Compound, Symmetry, System, Functional, Remark, Result
reaction MoO2(acac)2* → MoO2(CH3C(O)CC(CH3)O)(acac)* + H* on Mo(110) precovered with 9.1 O per nm², -, "1.75 nm² cell, acac: acetylacetonate", rev-vdW-DF2, "this method missed its lab check on clean surfaces' barriers; the barrier may be too high, as the path starts above the reactants' lowest state", "activation barrier from the adsorbed reactant 1.23 eV; energy of the transition state relative to the gas-phase reactant -3.88 eV; energy of the transition state less that on the clean surface, both relative to the gas 1.53 eV"
3-atom Mn cluster on CH₃-covered Si(111) with full coverage of one CH₃ on each top-layer Si atom, -, "most stable configuration found, no reaction with the surface", DFT-PBEsol, the same calculation in r2SCAN+rVV10 missed its lab check; may include a change of the surface itself; rests on an intact structure that is metastable against reacting with the surface, binding energy per atom against free atoms (positive if bound) 0.96 eV
bimolecular gas-phase exchange MoBr₄ + BCl₃ → MoBr₃Cl + BBrCl₂, -, -, PBE0-D3(BJ) on a saddle from the learned potential OrbMol-v2, not checked against measurements; DFT didn't confirm this saddle, "transition-state electronic energy relative to the separated reactants (triplet path, step 1 of 2) 2.3 kJ/mol"
alpha-quartz silicon dioxide, -, "Re_{Si}, charge +2, spin 1/2, about C2 symmetry, nucleus: O with 1 Si at 1.73 Å and 1 Re at 1.77 Å, 1.77 Å from the atom with the most spin, mean of 2 alike", PBEsol on HSE06 geometries, -, isotropic ¹⁷O hyperfine coupling a -2.30 MHz; axial ¹⁷O hyperfine coupling b (A∥ = a + 2b) -17.0 MHz; quadrupole coupling eQVzz/h of ¹⁷O -4.12 MHz; net spin on the atom (in its Voronoi cell) 0.101 electrons
zinc-blende gallium(III) phosphide, F4̄3m, "Zr_{Ga}, total spin moment of 0 μB in the +1 charge state and 1 μB in the 0 charge state", HISS, -, mass-weighted displacement ΔQ between the charge states (+1/0) 1.13 amu^½ Å; largest displacement of an atom between the charge states (+1/0) 0.04 Å
CH₃CH(CH₃)NC(CH₂)NCH(CH₃)CH₃ on the mixed cobalt/silicon-terminated CoSi₂ (110) surface, -, -, rev-vdW-DF2, this method missed its lab check, "formation energy (against CH4(g), NH3(g) and H2(g)) 5.71 eV"
hexagonal gallium(III) nitride, -, "S_{N}–V_{N} center, total spin moment of 0 μB in the +2 charge state and 1 μB in the +1 charge state", HISS, "the pair isn't bound at some charges; such barriers missed their lab check, and real ones can be far lower", Marcus capture barrier (electron capture at charge +2) 0.04 eV; classical capture barrier from the configuration-coordinate curves (hole capture at charge +1) 1.43 eV; Marcus capture barrier (hole capture at charge +1) 1.26 eV
"short-circuited Pt/o-Hf₀.₅Zr₀.₅O₂/Pt heterostructure (polar Pca2_1 phase, all layers (111)-oriented)", -, "6 cation planes thick, ordered alloy, fcc Pt strained to fit the film, abrupt single-domain model, polarization counted from cubic fluorite, with 1/2 O removed for each outermost cation at its top interface, polarized away from the top interface", LDA on r2SCAN+rVV10 geometries, not checked against measurements; an electrode reconstructed in the reference capacitor; includes any change in the interface's reconstruction, "energy change from the stoichiometric interface (relative to O2 at 0 K, uncorrected) 2.71 eV per O removed"
hydroxylated hexagonal La₂O₃(0001) at a coverage of 10.0 OH per nm², -, "band of the O-H stretch of OH bonded to three La (the lower in wavenumber of 2 such; one mode per cell) at the reacting site before the step O-H* + MoO2Cl2 → O-MoO2Cl* + HCl, supercell cross-section 1.2 nm²", rev-vdW-DF2, such values missed their lab check in r2SCAN+rVV10; one of several forms of this termination, harmonic wavenumber 3639 cm-1
gas-phase reaction HfCp2Cl2 + cyclo[OSiH2OSiH2] → Hf(OSiH2OSiH2(cyclo[CHCHCHCHCH]))CpCl2, -, second reactant: a molecular model of a siloxane ring of two Si; surface modeled: silica, transition-state theory with Eckart tunneling on PBE0-D3(BJ)//ωB97X-D3(BJ), not checked against measurements, "log10 of the rate constant in cm³ molecule⁻¹ s⁻¹ (100 °C, high-pressure limit) -22.9; log10 of the rate constant in cm³ molecule⁻¹ s⁻¹ (200 °C, high-pressure limit) -21.3; log10 of the rate constant in cm³ molecule⁻¹ s⁻¹ (300 °C, high-pressure limit) -20.2; log10 of the rate constant in cm³ molecule⁻¹ s⁻¹ (400 °C, high-pressure limit) -19.4"
"WF₆ on AlN(101̄0) with NH₂ on all top Al sites and H on all top N sites, one per site", -, "molecular adsorption, coverage 1.08 nm⁻²", r2SCAN+rVV10, "at best metastable, as a reacted form is lower in r2SCAN+rVV10; a bond of the surface opens", "shortest bond from adsorbate W to surface N 1.95 Å; shortest hydrogen bond (N-H···F, from the surface's H to the acceptor) 1.79 Å; largest change in W-F bond length on adsorption 0.180 Å"
CH₂NH₂* → CH₂* + NH₂* on Pt(111), -, -, non-spin-polarized r2SCAN+rVV10//rev-vdW-DF2, the same calculation in rev-vdW-DF2 missed its lab check; these minima needn't be the lowest, forward barrier from the local minimum just before the transition state 1.981 eV; reverse barrier from the local minimum just after the transition state 0.811 eV
monoclinic zirconium oxide, P2₁/c, "C_{O}–N_{O} center, charge state 0, total spin 1/2, O sites with CN = 4 (avg. O–Zr 2.21 Å) and CN = 3 (avg. 2.09 Å), point group ≈ C1", DD-PBE0 on HSE06 geometries, this charge is never the stable one, net spin on all the C atoms 0.35 electrons; net spin on all the N atoms 0.35 electrons; net spin on all the O atoms 0.11 electrons; net spin on all the Zr atoms 0.18 electrons
zircon (ZrSiO₄), -, Pd_{Si}, G₀W₀@r2SCAN + r2SCAN relaxation energies, less sure for a partly filled d or f shell; the host's gap may be too narrow; not converged with the cell's size; not checked against measurements, transition level above valence band (+1/0) 1.62 eV; transition level above valence band (0/-1) 2.51 eV; transition level above valence band (-1/-2) 3.95 eV; transition level above valence band (-2/-3) 5.17 eV
amorphous 1:3:2 indium-gallium-zinc oxide, -, "H atom (neighbours In at 1.88 Å (which has 5 O), In at 1.95 Å (4 O); nearest O at 2.84 and 2.85 Å) at an O vacancy holding one H (charge +1; as H on metal; the missing O was bonded to 2 In and 1 Ga; nearest metals In at 1.9 Å, In at 2.1 Å, Ga at 2.8 Å, Zn at 3.3 Å and Ga at 3.4 Å)", LAK on r2SCAN geometries, "such values missed their lab check, which had only other elements; a learned potential made the glass", quadrupole coupling C_Q of ²H 0.067 MHz; field-gradient asymmetry η 0.15
β-phase ZrF₄(100) with a single added ZrF₄ unit, -, "ligand transfer F* + AlCl(CH3)2 → Cl* + AlF(CH3)2, which hands Cl to the added Zr atom (originally bonded to 6 F), 1.54 nm^2 surface supercell", r2SCAN+rVV10, the saddle may be that of another motion, zero-point correction to the activation barrier (from the adsorbed state) -0.01 eV; zero-point correction to the transition-state energy (relative to the separated reactants) 0.05 eV
(010)-oriented monoclinic HfO₂ between (110)-oriented molybdenum electrodes with an additional 5.6 oxygen atoms per square nanometre, -, O atom (bonded to 2 Hf at 2.00 to 2.07 Å and 1 Mo at 2.20 Å; 2.8 Å from the defect's centre; 2.0 Å into the monoclinic HfO2(010) from the electrode's outer plane) at Si on Mo's site (0.4 Å into the electrode from the electrode's outer plane) in a stack, LAK ΔSCF on r2SCAN geometries, atoms' shifts narrowly missed their lab check; one small model of the interface; includes a wider rearrangement of the stack; the oxide's binding energies are probably too high, "core-level O 1s binding energy (from the Fermi level, calibrated to one measured line) 529.96 eV"
adsorbate-free Cu(100), -, "C atom (bonded to 3 H and N; one of 4 alike) of intact adsorbed SiMe2(NMe2)2, adsorption density 0.99 nm⁻²", PBEsol ΔSCF on r2SCAN+rVV10 geometries, not checked against measurements; the hole is probably overscreened in this small cell, "core-level C 1s binding-energy shift (relative to C bonded to 3 H and N in gaseous SiMe2(NMe2)2, after adding the adsorbate-free surface's work function) -0.45 eV"
amorphous InGaZnO₄ generated with a cooling rate of 3 K/ps, -, metal with the most spin at an O vacancy holding one H (charge 0; with one electron trapped on metals), DFT-r2SCAN, not checked against measurements; a learned potential made the glass; this method's Ga and In couplings were 30 to 70% too small in two measured radicals; the isotropic part lacks core polarization; such forms are almost never the stable ones; most sites may ionize in a larger cell; some sites aren't minima in HSE06, isotropic ¹¹⁵In hyperfine coupling (mean over 6 sites where that is In) 3018 MHz; isotropic ¹¹⁵In hyperfine coupling (lowest of 6 sites where that is In) 1143 MHz; isotropic ¹¹⁵In hyperfine coupling (highest of 6 sites where that is In) 7256 MHz; scatter (1σ) of the isotropic ¹¹⁵In hyperfine coupling (over 6 sites where that is In) 2214 MHz
gaseous Os(OH)4, -, name: tetrahydroxoosmium, binary-encounter-Bethe (BEB) theory on G0W0 levels//ωB97X-D3(BJ), not checked against measurements; a ground state's spin is unsure, total electron-impact ionization cross section at 70 eV 14.0 Å²; total electron-impact ionization cross section at 100 eV 14.1 Å²; total electron-impact ionization cross section at 200 eV 11.9 Å²; total electron-impact ionization cross section at 500 eV 7.35 Å²; total electron-impact ionization cross section at 1000 eV 4.55 Å²
wurtzite-type ZnO(0001) capacitor with N-terminated ZrN(111) electrodes at zero bias, -, "8 cation planes thick, rock-salt ZrN strained to fit the film, abrupt single-domain model, at the interface that the polarization points toward", r2SCAN+rVV10, not checked against measurements, areal density of contacts from the film's Zn to the electrode's N 11.1 per nm²; shortest length of contacts from the film's Zn to the electrode's N 2.03 Å; mean length of contacts from the film's Zn to the electrode's N 2.03 Å; areal density of contacts from the film's Zn to the electrode's Zr 33.3 per nm²; shortest length of contacts from the film's Zn to the electrode's Zr 3.48 Å; mean length of contacts from the film's Zn to the electrode's Zr 3.50 Å
the aqueous oxidation of the Ge-H bond of GeH3-H by H2O2 with F⁻, -, "3 further explicit waters, etchant at 1 mol/L, its parts already together, one-step oxidation", PBE0-D3(BJ)/SMD//B3LYP-D4, this method missed its lab check; the change with temperature is unreliable; another saddle is lower in this method; ωB97M-V's barriers for Ge and SiGe are far above those from measured etch rates, "log10 of the Eyring rate per bond in s⁻¹ (80 °C, 1 mol/L of preassociated etchant) -10.9"
wet-etch step in which aqueous HF₂⁻ breaks the Al-N bond of the AlN cluster model AlF₂(H₂O)-NHAl(OH)₂(H₂O), -, "3 additional explicit water molecules, 1 M etchant, pathway in which the metal first binds the incoming group", ωB97M-V/SMD//B3LYP-D4, "this method missed its lab check; includes the metal's uptake of water; the metal may hold too few waters; forms with a further bridge, which can be much lower, were left out", electronic energy of the reactant complex relative to the separated reactants -102.6 kJ/mol; electronic energy of the first transition state relative to the separated reactants (Al-F forms) -86.7 kJ/mol; electronic energy of the first intermediate relative to the separated reactants (with the bond whole and a new group other than water on the metal) -115.6 kJ/mol; electronic energy of the second transition state relative to the separated reactants (Al-F forms) -99.6 kJ/mol; electronic energy of the second intermediate relative to the separated reactants (with the bond whole and a new group other than water on the metal) -151.7 kJ/mol; electronic energy of the third transition state relative to the separated reactants (Al-N breaks) -107.0 kJ/mol
cubic zinc(II) selenide, -, "Al_{Zn}, defect charge +1, concentration 1e20 cm⁻³, carrier-phonon scattering not included", r2SCAN + T-matrix and Boltzmann transport, this method missed its lab check on dopants that give free carriers, mean phonon-defect scattering rate from the mass change alone (0.5 THz) 0.0061 ns⁻¹; mean phonon-defect scattering rate from the mass change alone (1 THz) 0.12 ns⁻¹; mean phonon-defect scattering rate from the mass change alone (1.5 THz) 0.94 ns⁻¹; mean phonon-defect scattering rate from the mass change alone (2 THz) 6.2 ns⁻¹; mean phonon-defect scattering rate from the mass change alone (3 THz) 41 ns⁻¹